LaRu2Ga [Cmcm], on the lattice of LaRu2Si
functional: DFT-PBEsol
mean nearest-neighbour distance: 2.554 Å
mean distance d_avg of the 5 nearest atoms from the Ga site: 2.451 Å

Ag3Au2 [No. 166], on the lattice of Pt2Ag3
functional: DFT-r2SCAN
mean nearest-neighbour distance: 2.814 Å
mean distance d_avg of the 12 nearest atoms from the Au site: 2.847 Å

CrTaTi4B4 [No. 156], on the lattice of Ti4TaCrC4
functional: DFT-PBEsol
mean nearest-neighbour distance: 2.103 Å
mean distance d_avg of the 6 nearest atoms from the B site: 2.135 Å

TaSn2PtS8 [P2/m], +1% biaxial strain in the (001) plane, other dimensions held
functional: r²SCAN+rVV10
mean nearest-neighbour distance: 2.503 Å
minimum distance from Sn to its nearest neighbors: 2.556 Å
longest Sn–neighbour distance in the first coordination sphere: 2.565 Å

AgCNS [No. 15], +6.75% shear strain between [100] and [010]
functional: DFT-r2SCAN
mean nearest-neighbour distance: 1.524 Å
minimum distance from Ag to its nearest neighbors: 2.101 Å
longest Ag–neighbour distance in the first coordination sphere: 2.139 Å

ScOs2 [Fd-3m], on the lattice of NpOs2
functional: DFT-PBEsol
mean nearest-neighbour distance: 2.782 Å
mean distance d_avg of the 16 nearest atoms from the Sc site: 3.119 Å

GaCu9Sc2 [No. 123], on the lattice of Sc2Co9Ga
functional: DFT-r2SCAN
mean nearest-neighbour distance: 2.554 Å
mean distance d_avg of the 12 nearest atoms from the Cu site: 2.598 Å

Ba5SrTi4O14 [Amm2], +1% uniaxial strain along [001], other dimensions held
functional: DFT-r2SCAN
mean nearest-neighbour distance: 2.172 Å
minimum distance from Sr to its nearest neighbors: 2.638 Å
longest Sr–neighbour distance in the first coordination sphere: 2.865 Å

Pt5Pd4Fe4 [No. 87], on the lattice of Fe4Pd4Ni5
functional: DFT-PBEsol
mean nearest-neighbour distance: 2.512 Å
mean distance d_avg of the 12 nearest atoms from the Pt site: 2.588 Å

ZrAs2O6F2 [No. 164], +2.4% uniaxial strain along [0001], other dimensions held
functional: HSE06+D3
mean nearest-neighbour distance: 1.700 Å
minimum distance from As to its nearest neighbors: 1.654 Å
longest As–neighbour distance in the first coordination sphere: 1.705 Å

CoPt3 [C2/m], spins up-up-down-down
functional: DFT-PBEsol
mean nearest-neighbour distance: 2.613 Å

Al2Ga2NAs3 [No. 115], +2.25% biaxial strain in the (001) plane, other dimensions held
functional: DFT-r2SCAN
mean nearest-neighbour distance: 2.338 Å
minimum distance from As to its nearest neighbors: 2.440 Å
longest As–neighbour distance in the first coordination sphere: 2.452 Å

Al2SbBi [P-4m2], on the lattice of Ga2SbBi
functional: DFT-r2SCAN
mean nearest-neighbour distance: 2.692 Å
mean distance d_avg of the 4 nearest atoms from the Al site: 2.703 Å

ZnPbSeTe [No. 9], on the lattice of CdZnSeTe
functional: DFT-PBEsol
mean nearest-neighbour distance: 2.577 Å
mean distance d_avg of the 4 nearest atoms from the Pb site: 3.047 Å

Rb2N2F [No. 12], +2.4% shear strain between [001] and [010]
functional: DFT-r2SCAN
mean nearest-neighbour distance: 2.147 Å
minimum distance from Rb to its nearest neighbors: 2.797 Å
longest Rb–neighbour distance in the first coordination sphere: 3.205 Å

Cu4MgCaSr2As4 [No. 12], on the lattice of Sr2CaMgCu4P4
functional: DFT-r2SCAN
mean nearest-neighbour distance: 2.548 Å
mean distance d_avg of the 3 nearest atoms from the As site: 2.333 Å

Ca2SiSe4 [P21/m], on the lattice of Ca2SiS4
functional: DFT-HSE06
mean nearest-neighbour distance: 2.411 Å
mean first-shell distance ⟨R⟩ for the Se site: 2.227 Å

W3Mo [No. 63], on the lattice of MoCr3
functional: DFT-PBEsol
mean nearest-neighbour distance: 2.510 Å
mean distance d_avg of the 14 nearest atoms from the W site: 2.683 Å

Mn6SSe4Te [No. 156], on the lattice of Zn6SSe4Te
functional: DFT-PBEsol
mean nearest-neighbour distance: 2.428 Å
mean distance d_avg of the 4 nearest atoms from the Mn site: 2.461 Å

Li8SnGeO8 [Amm2], +1.5% shear strain between [010] and [001]
functional: DFT-r2SCAN
mean nearest-neighbour distance: 1.880 Å
minimum distance from Ge to its nearest neighbors: 1.771 Å
longest Ge–neighbour distance in the first coordination sphere: 1.783 Å

LuInGe2O7 [No. 12], on the lattice of InScGe2O7
functional: DFT-PBEsol
mean nearest-neighbour distance: 1.812 Å
mean distance d_avg of the 6 nearest atoms from the Lu site: 2.182 Å

CoFeTi2 [No. 123], on the lattice of Ti2FeIr
functional: DFT-PBEsol
mean nearest-neighbour distance: 2.595 Å
mean distance d_avg of the 14 nearest atoms from the Co site: 2.781 Å

rubidium nickel trifluoride (RbNiF3) [No. 221], on the lattice of KNiF3
functional: DFT-r2SCAN
mean nearest-neighbour distance: 2.162 Å
mean distance d_avg of the 12 nearest atoms from the Rb site: 2.824 Å

Zn4La [No. 63], +1.8% shear strain between [001] and [100]
functional: DFT-r2SCAN
mean nearest-neighbour distance: 2.653 Å
minimum distance from Zn to its nearest neighbors: 2.481 Å
longest Zn–neighbour distance in the first coordination sphere: 3.018 Å

SnCuNi2 [No. 38], on the lattice of Ni2AgSn
functional: DFT-r2SCAN
mean nearest-neighbour distance: 2.615 Å
mean distance d_avg of the 12 nearest atoms from the Cu site: 2.742 Å

Ni2Fe7 [No. 164], +3.6% biaxial strain in the (0001) plane, other dimensions held
functional: DFT-PBEsol
mean nearest-neighbour distance: 2.419 Å
minimum distance from Ni to its nearest neighbors: 2.420 Å
longest Ni–neighbour distance in the first coordination sphere: 2.518 Å

Y2NBi [No. 129], +4.5% shear strain between [100] and [001]
functional: DFT-r2SCAN
mean nearest-neighbour distance: 2.491 Å
minimum distance from N to its nearest neighbors: 2.209 Å
longest N–neighbour distance in the first coordination sphere: 2.410 Å

Ag7Al [Fmmm], +3% shear strain between [010] and [100]
functional: DFT-r2SCAN
mean nearest-neighbour distance: 2.826 Å
minimum distance from Al to its nearest neighbors: 2.811 Å
longest Al–neighbour distance in the first coordination sphere: 2.909 Å

PtRh2In6 [No. 164], on the lattice of Mg6Rh2Pt
functional: DFT-r2SCAN
mean nearest-neighbour distance: 2.650 Å
mean first-shell distance ⟨R⟩ for the In site: 2.920 Å

Bi2Ba2O7 [No. 12], -3.6% biaxial strain in the (010) plane, other dimensions held
functional: DFT-r2SCAN
mean nearest-neighbour distance: 2.084 Å
minimum distance from Ba to its nearest neighbors: 2.500 Å
longest Ba–neighbour distance in the first coordination sphere: 2.687 Å

Cu6AgNi [No. 25], +2% biaxial strain in the (010) plane, other dimensions held
functional: DFT-r2SCAN
mean nearest-neighbour distance: 2.528 Å
minimum distance from Ni to its nearest neighbors: 2.486 Å
longest Ni–neighbour distance in the first coordination sphere: 2.666 Å

Mo2TiHfN2 [No. 6], +4.5% shear strain between [001] and [010]
functional: DFT-r2SCAN
mean nearest-neighbour distance: 2.089 Å
minimum distance from N to its nearest neighbors: 2.071 Å
longest N–neighbour distance in the first coordination sphere: 2.212 Å